With DFT (PBE), we obtain for K2MnPI (Ima2) (spins ferromagnetic) a largest local spin magnetic moment μ_spin of 3.963 Bohr magnetons.
Calculations on Mn₂SrBa₃O₆ (Cc) with DFT (r2SCAN) yield a largest local spin magnetic moment μ_spin of 4.260 Bohr magnetons.
In the lab, unstrained LiFePO4 (olivine, Pnma) shows an ordered moment of 3.8 μB (for Fe, neutron diffraction). Calculations on LiFePO4 (Pnma) (+0.5% biaxial strain in the (001) plane) with LAK yield a largest local spin magnetic moment μ_spin of 3.679 Bohr magnetons.
Calculations on Co6Ge4C (P63/mmc) with DFT (PBE) yield a largest local spin magnetic moment μ_spin of 0.000 Bohr magnetons.